DFT results

Pr₅BaP₄ (R3̄m) was studied in r2SCAN+rVV10, where its volume equals 31.8 Å3/atom.
Within r²SCAN, Be₂CaP₂ (P3̄m1) is found to have a magnetization M of 0.00 μ_B/atom.
Within r²SCAN, CrBeLuO₄ (Pnma) is found to have a mass density of 6.81 g cm⁻³, a decomposition energy (negative if stable) of 202 meV atom⁻¹ and an E_coh per atom of 6.20 eV per atom.
Within Boltzmann equation in r2SCAN+U, with F's mass set to 59, Be₄CuO₄F (P3̄m1) (temperature: 300, grain: 20, mass of: F, mass: 59.0) is found to have a coherence fraction κ_C/κ_L at 300 K (r2SCAN+U, BTE, one element's mass changed) of 0.15 %, a proportion of heat-carrying phonon scattering caused by 4-phonon interactions at 300 K (Peierls-Boltzmann equation, r2SCAN with a Hubbard U correction, one element assigned a different mass) of 9.4 %, a mean free path above which phonons carry half of the heat at 300 K (Boltzmann transport equation, r²SCAN+U, altered mass for one element) of 61.7 nm, an a-axis lattice thermal conductivity at 300 K (BTE, r2SCAN+U, atomic mass of one element modified) of 133.02 W/(m K), a b-axis lattice thermal conductivity κ_l at T = 300 K from Boltzmann transport theory in r2SCAN+U, with one element assigned a different mass of 133.02 W/(m K) and a c-axis lattice thermal conductivity at 300 K from the Boltzmann transport equation in r2SCAN+U with the atomic mass of one element modified of 54.56 W/(m K).